[PBE+D3(BJ)] BiSbTe3 (R-3m), sheet, 3 layers: mean electron effective mass = 0.08 m_e
[PBE] ordered Zr0.25Ti0.75O2 (I-42m) (remark: doubtful): mean electron effective mass = 1.18 m_e
[PBE] CaMgNi4O8 (I-4) (remark: doubtful: the gap is so narrow that the bands may be inverted): mean electron effective mass = 1.85 m_e
[optB88-vdW] ordered HfS0.75Se1.25 (Cm), sheet, 2 layers (remark: doubtful): mean electron effective mass = 0.37 m_e
[PBEsol] ordered In0.625Ga0.125Al0.25P0.75Sb0.25 (Fmm2): mean electron effective mass = 0.06 m_e
[PBEsol] NaLi2C3 (Imm2): mean electron effective mass = 0.83 m_e
[vdW-DF2] KLi4TaO5 (P-1) (remark: doubtful): mean electron effective mass = 3.53 m_e
[PBE+SOC] YInGaAlN4 (Cm): mean electron effective mass = 0.19 m_e
[LAK] ordered In0.75Al0.125Ga0.125N (Cm): mean electron effective mass = 0.14 m_e
[PBE] ordered SrHf0.5Zr0.5O3 (I4/m): mean electron effective mass = 0.68 m_e
[PBE] Hf3S4Se2 (Cm), sheet, 1 layer (remark: doubtful): mean electron effective mass = 0.38 m_e
[PBEsol] Si3Ge3N8 (R-3m): mean electron effective mass = 0.32 m_e